First-principles data

At the r2SCAN meta-GGA level, SrZn2Bi2 (P-3m1) shows a cell length a of 4.634 Å, a unit cell dimension c of 7.860 Å, a density ρ of 7.229 g/cm³ and a mean nearest-neighbour distance of 2.912 Å. According to PET-MAD-S 1.6 (machine-learned potential), RuZr$_{4}$ (I4/m) has a c$_{44}$ of 47.50 GPa, a Voigt-Reuss-Hill Poisson ratio ν$_{VRH}$ of 0.331, a longitudinal sound velocity v$_{l}$ (polycrystalline) of 4.325 km/s, a speed of sound (shear waves, polycrystal) of 2.172 km/s and a Debye characteristic temperature from elastic data of 263.2 K. At the MS2 level, Al$_{2}$Ge$_{2}$Y (P-3m1) (remark: doubtful: it includes the strain energy of another functional's geometry) shows a ΔE$_{f}$ of -0.46 eV per atom. According to r²SCAN+D4, AlGa$_{3}$S$_{4}$Se$_{4}$Sr$_{2}$ (Pm) has a conduction-band effective mass of 0.49 mₑ. According to evGW0@r²SCAN, KInCl3 (R3) (+0.5% biaxial strain in the (0001) plane) has a theoretical VBM–CBM gap of 4.57 eV. According to r2SCAN meta-GGA, Hg3ZnTe4 (Amm2) (at 1 GPa) has a first-shell Hg bond distance (max.) of 2.828 Å and a ΔV/V$_{0}$ of -2.265 %. At the DFT (PBEsol) level, NaRbTe (P-62m) (remark: doubtful) shows an average high-frequency dielectric constant of 4.924 and a direction-averaged n(0) of 2.219. At the GFN1-xTB (tight binding) level, AlGaInP$_{3}$ (P3m1) shows a volume of 23.2 A^3/atom. According to PET-OMat-S (machine-learned potential), AsAuBa$_{2}$ (R3m) has a Debye characteristic temperature from elastic data of 136.7 K. According to r2SCAN meta-GGA, Ga$_{3}$In$_{2}$N$_{5}$ (R3m) has a volume of 13.0 A^3/atom. According to r2SCAN meta-GGA, PtRh3 (Pmm2) has a ΔE$_{f}$ of 0.06 eV per atom. According to optB88-vdW, Bi$_{4}$CdGa$_{4}$Te (R3m) has a theoretical VBM–CBM gap of 0.00 eV. At the r2SCAN meta-GGA level, Al4PAs3 (Amm2) (at 4 GPa) shows a softest optical mode frequency at q = 0 (negative if unstable) of 74.02 cm-1, an average lattice thermal conductivity at 300 K of 62.27 W/mK and an average κ$_{L}$ at 300 K (isotopically pure) of 62.27 W/mK. According to SOGGA11, TiPtCu2 (Cmcm) has a volume of 14.3 A^3/atom. At the r²SCAN+D3(BJ) level, S$_{2}$Se (C2) (uniaxial [010] strain of +1%) (remark: doubtful: two programs disagree under rev-vdW-DF2) shows a lattice parameter b of 4.379 Å. According to SevenNet-0 (machine-learned potential), KLiO$_{4}$S (F-43m) has a bulk modulus B of 39 GPa.